Calculated properties

Compound; Symmetry; Theory; Formation energy [eV/atom]
Y3Pd2Ag2; Cmmm; r2SCAN; -0.57
tetragonal RbCdClF2; P4mm, tetragonal; r2SCAN; -2.36